Compound  Symmetry  Functional  ion-clamped dielectric constant (r²SCAN)  observed
RbAlF4  P4/mbm  r²SCAN  2.04  -
orthorhombic TiGe₂O₆  Pbcn  r²SCAN  5.03  -
Mg2In2Se5  C2  r²SCAN  5.60  -
monoclinic lithium metatitanate  -  r²SCAN  4.37  -
monoclinic BiHgO₂I  C2/c  r²SCAN  5.89  -
monoclinic Hf₄Ta₂O₁₃  C2  r²SCAN  5.12  -
monoclinic LiAuF₄ (lithium tetrafluoroaurate)  C2/m  r²SCAN  2.56  -
α-quartz silica  P3₂21  r²SCAN  2.37  electronic permittivity = 2.4 (α-quartz)
Na2LiPS4  P-42m  r²SCAN  2.29  -
monoclinic Ga₂Al₄O₉  C2/m  r²SCAN  3.21  -
monoclinic Cs₂Be₂(SO₄)₃  Cm  r²SCAN  2.24  -
trigonal RbLiBeF₄  P3  r²SCAN  1.93  -
monoclinic Li₃Al₂H₈(BH₄)  P2₁/c  r²SCAN  2.89  -
NaLi2GaP2  P-4m2  r²SCAN  7.73  -
trigonal BiNbSiO₆  P312  r²SCAN  5.16  -
orthorhombic SrAl₄Te₇  Pmn2₁  r²SCAN  6.50  -
Sr4Bi2O  I4mm  r²SCAN  8.08  -
tetragonal Tl₃ZnBr₅  I4/mcm  r²SCAN  4.70  -
orthorhombic BaCu₂Te₂  Pnma  r²SCAN  10.33  -
Hg2TeBr6  P1  r²SCAN  4.83  -
chalcopyrite copper indium sulfide  -  r²SCAN  9.06  electronic permittivity = 6.3 (chalcopyrite, from refractive index squared)
Ca2Mg3CdN4  P3m1  r²SCAN  6.02  -
rhombohedral BiAlO3  R3c  r²SCAN  5.48  -
NaGaBr2Cl2  Cmcm  r²SCAN  2.83  -